Task: estimate the ωB97X-D3(BJ) result for the reactant complex of the gas-phase reaction Hf(N(CH3)2)4 + SiH(NH2)3 → HfH(N(CH3)2)3 + Si(NH2)3(N(CH3)2) (singlet; second reactant: a molecular model of a hydride on nitride; surface modeled: silicon nitride).
Answer: relative entropy at 298 K and 1 bar (vs. separated reactants) -250.3 J/(mol K), Hf–N bond length for the shorter additional bond between the two reactants 2.32 Å, Mayer BO (Hf-N, shorter additional reactant–reactant bond) 0.48, Hf–N bond length for the longer additional bond between the two reactants 2.45 Å, Mayer bond order of the longer additional Hf-N bond between the two reactants 0.37 and q_Hirshfeld (first reactant fragment) -0.01 e

Q: What does ωB97X-D3(BJ) give for the reactant-complex minimum on the gas-phase potential energy surface for MoOCl4 + Si(OCH3)(OSiH3)3 → MoO(CH3O)Cl3 + SiCl(OSiH3)3 (singlet; second reactant: a molecular model of a methoxy group; surface modeled: silica)?
A: The relative entropy at 298 K and 1 bar (vs. separated reactants) is -214.6 J/(mol K) and the q_Hirshfeld (first reactant fragment) is 0.05 e.

Task: estimate the ωB97X-D3(BJ) result for the reactant complex of the gas-phase abstraction Ni(acac)2 + H → Ni(CH3C(O)CHC(CH2)O)(acac) + H2 (quartet; acac: acetylacetonate) (remark: a ground state's spin is unsure).
Answer: relative entropy at 298 K and 1 bar (vs. separated reactants) -63.9 J/(mol K)

Task: estimate the ωB97X-D3(BJ) result for the initial complex of MoOF4 with AlH3 on the gas-phase ligand-exchange pathway to MoH(O)F3 + AlH2F (spin multiplicity 1).
Answer: relative entropy at 298 K and 1 bar (vs. separated reactants) -144.2 J/(mol K), molybdenum–aluminum interatomic distance for the additional bond joining the reactants 2.82 Å, Mo-Al MBO (additional reactant–reactant bond) 0.28, oxygen–aluminum interatomic distance for the additional bond joining the reactants 1.87 Å, O-Al MBO (additional reactant–reactant bond) 0.60 and q_Hirshfeld (first reactant fragment) -0.05 e

Q: What does ωB97X-D3(BJ) give for the initial complex of Ti(CH3)Cl3 with AlH3 on the gas-phase ligand-exchange pathway to TiHCl3 + AlH2(CH3) (spin multiplicity 1)?
A: The relative entropy at 298 K and 1 bar (vs. separated reactants) is -147.9 J/(mol K), the titanium–aluminum interatomic distance for the additional bond joining the reactants is 2.98 Å, the Ti-Al MBO (additional reactant–reactant bond) is 0.24, the chlorine–aluminum interatomic distance for the additional bond joining the reactants is 2.23 Å, the Cl-Al MBO (additional reactant–reactant bond) is 0.70 and the q_Hirshfeld (first reactant fragment) is 0.03 e.

Q: What does ωB97X-D3(BJ) give for the post-reaction complex of the ligand exchange MoOCl3 + AlH(CH3)2 → MoH(O)Cl2 + Al(CH3)2Cl in the gas phase (in the doublet electronic state)?
A: The relative entropy at 298 K and 1 bar (vs. separated reactants) is -188.7 J/(mol K), the chlorine–aluminum interatomic distance for the additional bond joining the reactants is 2.31 Å, the Cl-Al MBO (additional reactant–reactant bond) is 0.55, the q_Hirshfeld (first reactant fragment) is 0.01 e and the net unpaired spin population on the atoms from the first reactant is 0.98.

Q: What does ωB97X-D3(BJ) give for a reaction intermediate of InF3 + Al(CH3)2Cl → InClF2 + Al(CH3)2F (ligand exchange, gas phase) (S = 0, new bonds formed and old bonds not yet broken)?
A: The relative entropy at 298 K and 1 bar (vs. separated reactants) is -169.3 J/(mol K) and the q_Hirshfeld (first reactant fragment) is -0.08 e.

Task: estimate the ωB97X-D3(BJ) result for the post-reaction complex of the ligand exchange Ti(CH3)Cl3 + AlH3 → TiHCl3 + AlH2(CH3) in the gas phase (spin multiplicity 1).
Answer: relative entropy at 298 K and 1 bar (vs. separated reactants) -135.6 J/(mol K), titanium–aluminum interatomic distance for the additional bond joining the reactants 2.94 Å, Ti-Al MBO (additional reactant–reactant bond) 0.24, titanium–hydrogen interatomic distance for the additional bond joining the reactants 1.77 Å, Ti-H MBO (additional reactant–reactant bond) 0.56 and chlorine–aluminum interatomic distance for the additional bond joining the reactants 2.26 Å

Task: estimate the ωB97X-D3(BJ) result for the reactant complex of the gas-phase abstraction Cu(acac)2 + H → Cu(CH3C(O)CHC(CH2)O)(acac) + H2 (triplet; acac: acetylacetonate).
Answer: relative entropy at 298 K and 1 bar (vs. separated reactants) -48.2 J/(mol K), q_Hirshfeld (first reactant fragment) 0.00 e and net unpaired spin population on the atoms from the first reactant 1.02

Q: What does ωB97X-D3(BJ) give for the reactant complex of the gas-phase reaction MoCl5 + C6H5OH → Mo(OC6H5)Cl4 + HCl (doublet; second reactant: a molecular model of a phenolic hydroxyl; surface modeled: an oxidised carbon mask, or a resist)?
A: The relative entropy at 298 K and 1 bar (vs. separated reactants) is -174.1 J/(mol K), the q_Hirshfeld (first reactant fragment) is -0.15 e and the net unpaired spin population on the atoms from the first reactant is 1.00.

Q: What does ωB97X-D3(BJ) give for an intermediate of the gas-phase silylation Pt(CH3)2(cod) + Si2H6 → Pt(SiH3)(CH3)(cod) + SiH3CH3 (singlet, whose only reacting bonds are the old Pt-C and the new Pt-Si; cod: 1,5-cyclooctadiene)?
A: The relative entropy at 298 K and 1 bar (vs. separated reactants) is -190.2 J/(mol K), the platinum–silicon interatomic distance for the additional bond joining the reactants is 2.33 Å, the Pt-Si MBO (additional reactant–reactant bond) is 0.86 and the q_Hirshfeld (first reactant fragment) is 0.25 e.

Q: What does ωB97X-D3(BJ) give for the intermediate complex on the reactant side of the transition state for the gas-phase insertion MoOCl3 + SiH2 → MoO(SiH2Cl)Cl2 (in the doublet electronic state)?
A: The relative entropy at 298 K and 1 bar (vs. separated reactants) is -150.3 J/(mol K), the chlorine–silicon interatomic distance for the additional bond joining the reactants is 2.79 Å, the Cl-Si MBO (additional reactant–reactant bond) is 0.28, the q_Hirshfeld (first reactant fragment) is -0.13 e and the net unpaired spin population on the atoms from the first reactant is 0.18.

Q: What does ωB97X-D3(BJ) give for the reactant complex of the gas-phase abstraction Cu(iPr-amd) + OH → Cu(CH3CH(CH2)NC(CH3)NCH(CH3)CH3) + H2O (doublet; iPr-amd: N,N'-diisopropylacetamidinate)?
A: The relative entropy at 298 K and 1 bar (vs. separated reactants) is -136.4 J/(mol K), the copper–oxygen interatomic distance for the additional bond joining the reactants is 1.78 Å, the Cu-O MBO (additional reactant–reactant bond) is 1.06, the q_Hirshfeld (first reactant fragment) is 0.38 e and the net unpaired spin population on the atoms from the first reactant is 0.84.

Task: estimate the ωB97X-D3(BJ) (ωB97X-V for some structures) result for the reactant complex of the gas-phase oxidative addition Ni(PF3)3 + SiH2Cl2 → NiH(SiHCl2)(PF3)3 (singlet).
Answer: relative entropy at 298 K and 1 bar (vs. separated reactants) -167.8 J/(mol K)

Task: estimate the ωB97X-D3(BJ) result for the product complex of the gas-phase protolysis WOF4 + HI → WOF3I + HF (singlet).
Answer: relative entropy at 298 K and 1 bar (vs. separated reactants) -120.3 J/(mol K) and q_Hirshfeld (first reactant fragment) -0.11 e

Task: estimate the ωB97X-D3(BJ) result for the reactant complex of the gas-phase abstraction Ir(MeCp)(chd) + H → Ir(cyclo[CH2CHCHCHCHCH])(MeCp) + H2 (doublet; chd: 1,3-cyclohexadiene).
Answer: relative entropy at 298 K and 1 bar (vs. separated reactants) -89.1 J/(mol K), iridium–hydrogen interatomic distance for the additional bond joining the reactants 1.59 Å, Ir-H MBO (additional reactant–reactant bond) 0.92, q_Hirshfeld (first reactant fragment) 0.07 e and net unpaired spin population on the atoms from the first reactant 0.98